Calculated properties

With revPBE, we obtain for a nanosheet of In<sub>6</sub>Te<sub>2</sub>SSe<sub>3</sub> (remark: doubtful: it includes the strain energy of another functional's geometry) a mixing enthalpy ΔH<sub>mix</sub> with respect to In<sub>2</sub>TeSe and In<sub>2</sub>SSe in the same 2D structure of -7.534 meV atom⁻¹.